tetragonal polymorph of Hf0.5Zr0.5O2 (P42/nmc) with cerium replacing 9.38% of the host cations, zero pressure, one Zr15Hf14Ce3O64 SQS | hybrid DFT (HSE06) (remark: not checked against measurements) | theoretical bandgap (counting any defect levels): 4.24 eV
HfO2:La (Pca2₁, 6.25% cation-site substitution, 1.56% of O sites vacant for charge balance), stress-free, single Hf30La2O63 special quasirandom structure, collective polarization reversal through the Pbcm intermediate with oxygen crossing the cation planes | HSE06 on r2SCAN+rVV10 geometries | theoretical bandgap (at the transition state): 4.98 eV
monoclinic P21/c Hf0.5Zr0.5O2 with 18.8% cation-site Y doping and 4.69% of O sites vacant for charge compensation, zero pressure, one Hf13Zr13Y6O61 SQS | DFT (LDA) (remark: not checked against measurements) | theoretical bandgap (counting any defect levels): 3.60 eV
rocksalt-structured AlN with substitutional Hf (12.5% of cation sites) and charge-compensating cation vacancies (4.17% of cation sites), zero pressure, one Al40Hf6N48 SQS | HSE06 on r2SCAN+rVV10 geometries (remark: this method missed its lab check) | theoretical bandgap (counting any defect levels): 3.45 eV
Zn/O co-substituted wurtzite AlN (8.33% of cation sites Zn, 8.33% of anion sites O), zero pressure, one Al44Zn4N44O4 SQS | HSE06 on r2SCAN+rVV10 geometries (remark: this method missed its lab check) | theoretical bandgap (counting any defect levels): 4.88 eV
Pca2_1 Hf0.5Zr0.5O2:(La,Ga) with 3.12% La and 3.12% Ga on the cation sublattice and 1.56% charge-compensating V_O on the O sublattice, no applied stress, one quasirandom Hf15Zr15LaGaO63 supercell, single-domain homogeneous reversal by way of the T phase (P4_2/nmc) | HSE06 on r2SCAN+rVV10 geometries (remark: the tetragonal structure is distorted) | theoretical bandgap (at the transition state): 5.36 eV
cation-anion co-doped m-HfO2 (P21/c), Nb on 6.25% of cation sites, N on 3.12% of anion sites, zero pressure, one Hf30Nb2O62N2 SQS | HSE06 on r2SCAN+rVV10 geometries (remark: not checked against measurements) | theoretical bandgap (counting any defect levels): 4.53 eV
perovskite CaTiO3 with 7 Sn for Ti in 8 formula units, one quasi-random cell, stress-free, space group P-1 | HSE06 on r2SCAN+rVV10 geometries (remark: not checked against measurements) | theoretical bandgap: 4.62 eV
dual cation-doped m-HfO2 (P21/c) with Al on 12.5% and Ce on 6.25% of cation sites and charge-compensating vacancies on 3.12% of O sites, zero pressure, one Hf26Al4Ce2O62 SQS | DFT (PBEsol) (remark: not checked against measurements) | theoretical bandgap (counting any defect levels): 1.77 eV
Fe-doped wurtzite GaN with Fe on 8.33% of cation sites, zero pressure, one Ga44Fe4N48 SQS | DFT (LDA) (remark: the same calculation in HSE06 missed its lab check) | theoretical bandgap (counting any defect levels): 0.27 eV
zinc-blende-type Al0.67Sc0.33N alloyed with Hf, with cation-site fractions of 18.8% Hf and 6.25% compensating vacancies, zero pressure, one Al20Sc16Hf9N48 SQS | DFT (PBEsol) (remark: the same calculation in HSE06 missed its lab check) | theoretical bandgap (counting any defect levels): 1.39 eV
a (001) superlattice of rock-salt SrO and BaO, 3 and 1 cation planes in turn, stress-free, space group P4/mmm | r2SCAN+rVV10 (remark: not checked against measurements) | theoretical bandgap: 2.58 eV
180° domain wall on the (31-40) plane in wurtzite LiI, IDB* model, kink interval 3½ cells, step mechanism: kink motion, biaxial strain (in the plane perpendicular to the polarization axis): +3% | HSE06 on r2SCAN+rVV10 geometries (remark: not checked against measurements; small changes of the gap are unreliable) | theoretical bandgap (of a single domain, on the supercell's k-mesh): 5.17 eV | theoretical bandgap (with the walls, on the supercell's k-mesh): 5.16 eV | upward shift of the valence band top from its single-domain position: 0.02 eV | CBO relative to a single domain: 0.00 eV
(Ga, V) co-doped monoclinic Hf0.5Zr0.5O2 (P21/c) with 9.38% Ga and 9.38% V on the cation sites, zero pressure, one Hf13Zr13Ga3V3O64 SQS | DFT (r2SCAN) (remark: not checked against measurements) | theoretical bandgap (counting any defect levels): 2.34 eV
zinc blende ZnO with Be on 33.3% of the cation sites, stress-free, one quasi-random Zn32Be16O48 cell | DFT (PBEsol) (remark: the same calculation in HSE06 missed its lab check) | theoretical bandgap (counting any defect levels): 1.72 eV
polar orthorhombic (Pca21) HfO2 with Si on 6.25% of the cation sites, ε = 0% (biaxial), (001) film, Hf30Si2O64 SQS supercell, uniform P reversal, oxygen moving across the cation planes via a Pbcm structure | HSE06 on r2SCAN+rVV10 geometries | theoretical bandgap (at the transition state): 5.68 eV
HfSe2 monolayer supported on a polar α-In2Se3-like In2S3 monolayer, 1×1 on 1×1 supercell, polar layer strained to match, polarization pointing away from HfSe2, which sits on the sixfold-coordinated side | HSE06 on r2SCAN+rVV10 geometries (remark: not checked against measurements) | theoretical bandgap: 0.75 eV
wurtzite AlN:Zr with 12.5% cation-site substitution and 4.17% of cation sites vacant for charge compensation, zero pressure, single Al40Zr6N48 SQS realization, lowest switching path found with all atoms free to move independently, 48 f.u. | HSE06 on r2SCAN+rVV10 geometries | theoretical bandgap (at the transition state): 3.88 eV
Nd-substituted SrTiO3 perovskite (2 Nd replacing Sr, 1 Sr vacancy, 4-f.u. cell), stress-free Cm structure, most stable atomic arrangement found | DFT (PBEsol) (remark: not checked against measurements; 4f levels left out) | theoretical bandgap: 2.26 eV
Zr-doped monoclinic HfO2 (P21/c, 25% of cation sites) with the dopants successively filling adjacent cation planes perpendicular to the a axis of the polar phase, σ = 0, Hf24Zr8O64 supercell | DFT (LDA) | theoretical bandgap (counting any defect levels): 3.75 eV
Hf0.5Zr0.5O2:Ca (Pca2₁, 3.12% cation-site substitution, 1.56% of O sites vacant for charge balance), zero pressure, single Zr16Hf15CaO63 SQS realization, lowest switching path found with all atoms free to move independently, 32 f.u. | HSE06 on r2SCAN+rVV10 geometries | theoretical bandgap (at the transition state): 5.57 eV
180° domain wall on the (31-40) plane in wurtzite SiC, IDB* model, kink interval 3½ cells, step mechanism: kink motion, biaxial strain (in the plane perpendicular to the polarization axis): -2% | HSE06 on r2SCAN+rVV10 geometries (remark: not checked against measurements; small changes of the gap are unreliable) | theoretical bandgap (of a single domain, on the supercell's k-mesh): 2.99 eV | theoretical bandgap (with the walls, on the supercell's k-mesh): 3.11 eV | upward shift of the valence band top from its single-domain position: -0.03 eV | CBO relative to a single domain: 0.09 eV
perovskite SrHfO3 with 2 Y for Sr and 1 Sr vacancy in 8 formula units, lowest arrangement found, stress-free, space group Pm | DFT (LDA) (remark: not checked against measurements) | theoretical bandgap: 4.22 eV
monoclinic P21/c ZrO2 with 6.25% cation-site Gd doping and 1.56% of O sites vacant for charge compensation, coherent with the (001) plane of the polar phase at +3% biaxial strain, in its own most stable orientation, one SQS supercell (Zr30Gd2O63) | r2SCAN+rVV10 (remark: not checked against measurements; 4f levels left out) | theoretical bandgap (counting any defect levels): 4.10 eV